## near-interface Si DB (three Si back bonds) with extra S in HfO2/Si(001), 0.6 Å into the Si from interface 1, the upper (001) face of Si against HfO2
HSE06 results
remark: one site in one model; a nearby site is lower; a lower state of another sort isn't counted; the site was built around H, so may be tight; a lower structure may be missing; the passivant also bonds to other atoms; the defect moves or rebonds away from this site; not checked against measurements
S detachment energy to a free atom (electron chemical potential at the Si valence band top, positive if bound): 3.84 eV

## SiO2 on strained Si0.75Ge0.25(001), lattice-matched in-plane to Si, Si dangling bond (backed by two Si and one Ge, a centre of the Pb family) with added S near the interface, 0.9 Å into the Si0.75Ge0.25 from interface 1
r2SCAN results
remark: one site in one model; the site was built around H, so may be tight; a lower structure may be missing; the passivant also bonds to other atoms; the defect moves or rebonds away from this site; not checked against measurements
S binding energy at fixed charge state q = +1 (free-atom reference, positive = bound): 3.67 eV

## O vacancy with added S near the Al2O3/GaN(0001) interface, 0.8 Å into the amorphous Al2O3 from interface 1, the Ga face, (0001), of GaN against Al2O3
r2SCAN results
remark: one site in one model; not checked against measurements
S binding energy at fixed charge state q = +1 (free-atom reference, positive = bound): 3.06 eV
S binding energy at fixed charge state q = 0 (free-atom reference, positive = bound): 4.71 eV
binding energy relative to an isolated S atom with the Fermi level at the conduction band minimum of GaN (positive = bound): 4.71 eV

## O-deficient site (V_O) with added S close to the a-ZrO2/a-Al2O3 interface, 0.1 Å into the amorphous Al2O3 from interface 1
HSE06 results
remark: one site in one model; not checked against measurements
S binding energy at fixed charge state q = +1 (free-atom reference, positive = bound): 3.43 eV
S binding energy at fixed charge state q = 0 (free-atom reference, positive = bound): 5.06 eV
S binding energy with EF at the conduction band edge of a-ZrO2 (free-atom reference, positive = bound): 4.66 eV

## a C dangling bond (backed by three Si) with added S near the interface of SiO2 on the polar faces of 4H-SiC, 0.9 Å into the 4H-SiC from interface 2, the C face, (000-1), of 4H-SiC against SiO2
HSE06 results
remark: one site in one model; the site was built around H, so may be tight; a lower structure may be missing; not checked against measurements
S binding energy at fixed charge state q = -1 (free-atom reference, positive = bound): 2.14 eV
binding energy relative to an isolated S atom with the Fermi level at the conduction band minimum of 4H-SiC (positive = bound): 2.14 eV

## O-deficient site (V_O) with added S close to the a-HfO2/a-In2O3 interface, 2.4 Å into the amorphous In2O3 from interface 1
r2SCAN results
remark: one site in one model; a lower structure may be missing; the passivant doesn't stay bonded at the defect; a nearby site is lower; a lower state of another sort isn't counted; includes a wider rearrangement of the stack; not checked against measurements
binding energy of S relative to a free S atom (positive if bound), Fermi level at the VBM of amorphous In2O3: 7.21 eV
S binding energy with EF at midgap of a-In2O3 (free-atom reference, positive = bound): 4.96 eV
S binding energy with EF at the conduction band edge of a-In2O3 (free-atom reference, positive = bound): 2.71 eV